Simulation summary

Q: What does BEEF-vdW give for Au3Ca2Ga (space group Cm, No. 8)?
A: The computed energy band gap is 0.00 eV.

Q: What does DFT (PBEsol) give for CLiTi2 (space group R3m, No. 160)?
A: The heat of formation is -0.39 eV/atom.

Q: What does DFT (r2SCAN) give for AsRhZr (space group F-43m, No. 216)?
A: The hole effective mass m_h* harmonically averaged over directions is 0.334 m0.

Task: estimate the DFT (r2SCAN) result for MnPd2Pb (space group Fm-3m) (remark: without LO-TO splitting).
Answer: highest optical phonon frequency at Γ 154 cm-1

Task: estimate the DFT (r2SCAN) result for Hg5S4Se (space group Cm, No. 8).
Answer: density 7.526 g/cc, avg. NN distance r_NN 2.574 Å, a 14.03 Å, lattice parameter b 4.227 Å, unit-cell edge length c 10.36 Å and cell angle beta (conventional cell) 119.6 degrees

Task: estimate the hybrid DFT (HSE06) result for AcCsSeTe (space group R3m, No. 160) (uniaxial strain ∥ [11-20]: +1%, transverse dimensions constant).
Answer: computed lowest direct band-gap energy E_dir 3.092 eV

When unstrained BeO (P63mc) is measured, the band gap is 10.59 eV (ground-state structure, not zinc-blende; at Γ).
Q: What does WC give for wurtzite beryllia (biaxially strained by +2% in the (10-10) plane, cell otherwise fixed)?
A: The computed lowest direct band-gap energy E_dir is 6.949 eV.

Q: What does rigid-ion Morse (force field) give for O4Sr3Zn (space group Cmmm, No. 65) (remark: doubtful: it relaxed to a cell whose proportions differ from the given one's by over 8%; without LO-TO splitting)?
A: The highest optical phonon frequency at Γ is 554 cm-1.